[scalar-relativistic r2SCAN] H + Cl system (two neutral atoms in free space), lowest electronic state found, interaction energy divided by the bare nuclear Coulomb repulsion (remark: not checked against measurements): Coulomb screening factor for atoms 0.05 Å apart = 0.720, Coulomb screening factor for atoms 0.07 Å apart = 0.646, Coulomb screening factor for atoms 0.1 Å apart = 0.553, Coulomb screening factor for atoms 0.125 Å apart = 0.488, Coulomb screening factor for atoms 0.15 Å apart = 0.433, Coulomb screening factor for atoms 0.2 Å apart = 0.349
[scalar-relativistic r2SCAN] I + Ir system (two neutral atoms in free space), lowest electronic state found, interaction energy divided by the bare nuclear Coulomb repulsion (remark: not checked against measurements; lacks spin-orbit coupling, which matters here): Coulomb screening factor for atoms 2 Å apart = -5.85e-06, Coulomb screening factor for atoms 2.2 Å apart = -8.85e-05
[scalar-relativistic r2SCAN] an isolated pair of neutral Tc atoms, lowest electronic state found, the interaction energy over the bare nuclei's repulsion (remark: not checked against measurements; r2SCAN's free Tc atom has a configuration that isn't the lowest in CCSD(T)): Coulomb screening factor for atoms 1.6 Å apart = 0.000116, Coulomb screening factor for atoms 1.8 Å apart = -0.000171, Coulomb screening factor for atoms 2 Å apart = -0.000219
[scalar-relativistic r2SCAN] an isolated pair of neutral Sr and Lu atoms, lowest electronic state found, the interaction energy over the bare nuclei's repulsion (remark: not checked against measurements): Coulomb screening factor for atoms 0.35 Å apart = 0.0826, Coulomb screening factor for atoms 0.4 Å apart = 0.0645, Coulomb screening factor for atoms 0.45 Å apart = 0.0512, Coulomb screening factor for atoms 0.5 Å apart = 0.0407, Coulomb screening factor for atoms 0.6 Å apart = 0.0255, Coulomb screening factor for atoms 0.7 Å apart = 0.0167
[scalar-relativistic r2SCAN] Ar + In system (two neutral atoms in free space), lowest electronic state found, interaction energy divided by the bare nuclear Coulomb repulsion (remark: not checked against measurements): Coulomb screening factor for atoms 1.2 Å apart = 0.00629, Coulomb screening factor for atoms 1.3 Å apart = 0.00473, Coulomb screening factor for atoms 1.4 Å apart = 0.00354, Coulomb screening factor for atoms 1.5 Å apart = 0.00263, Coulomb screening factor for atoms 1.6 Å apart = 0.00195, Coulomb screening factor for atoms 1.8 Å apart = 0.00107
[scalar-relativistic r2SCAN] an isolated pair of neutral La and Au atoms, lowest electronic state found, the interaction energy over the bare nuclei's repulsion (remark: not checked against measurements): Coulomb screening factor for atoms 0.9 Å apart = 0.00768, Coulomb screening factor for atoms 1 Å apart = 0.00528, Coulomb screening factor for atoms 1.1 Å apart = 0.00361
[scalar-relativistic r2SCAN] an isolated pair of neutral Pd and Hf atoms, lowest electronic state found, the interaction energy over the bare nuclei's repulsion (remark: not checked against measurements): Coulomb screening factor for atoms 0.8 Å apart = 0.0107, Coulomb screening factor for atoms 0.9 Å apart = 0.00705, Coulomb screening factor for atoms 1 Å apart = 0.00468
[scalar-relativistic r2SCAN] Kr + Re system (two neutral atoms in free space), lowest electronic state found, interaction energy divided by the bare nuclear Coulomb repulsion (remark: not checked against measurements; lacks spin-orbit coupling, which matters here): Coulomb screening factor for atoms 3 Å apart = 1.82e-05, Coulomb screening factor for atoms 3.25 Å apart = 9.97e-06, Coulomb screening factor for atoms 3.5 Å apart = 5.09e-06, Coulomb screening factor for atoms 3.75 Å apart = 2.21e-06